{"compound": "Si vacancy (V_Si) near the SiO2/4H-SiC(11-20) interface", "system": "5.3 Å into the 4H-SiC from interface 1, at a site bonded to 4 C", "method": "hybrid DFT (HSE06)", "remark": "one site in one model; a metastable level; the defect moves or rebonds away from this site; this method missed its lab check; includes rebonding", "vertical level above valence band of 4H-SiC (charge 0 to -1) [eV]": 3.08, "relaxation energy after the vertical transition (charge 0 to -1) [eV]": 1.10, "vertical level above valence band of 4H-SiC (charge -1 to 0) [eV]": 1.04, "relaxation energy after the vertical transition (charge -1 to 0) [eV]": 0.93, "mass-weighted displacement ΔQ between the charge states (0/-1) [amu^½ Å]": 9.7}
{"compound": "C_i near the Al2O3/4H-SiC(0001) interface", "system": "4.4 Å into the 4H-SiC from interface 1, the Si face, (0001), of 4H-SiC against Al2O3, bonded to 1 C + 2 Si at charge +2, bonded to 1 C + 3 Si at charge -2", "method": "hybrid DFT (HSE06)", "remark": "one site in one model; this method missed its lab check", "vertical level above valence band of 4H-SiC (charge +2 to +1) [eV]": 1.54, "relaxation energy after the vertical transition (charge +2 to +1) [eV]": 0.61, "vertical level above valence band of 4H-SiC (charge +1 to +2) [eV]": 0.34, "relaxation energy after the vertical transition (charge +1 to +2) [eV]": 0.59, "mass-weighted displacement ΔQ between the charge states (+2/+1) [amu^½ Å]": 1.4}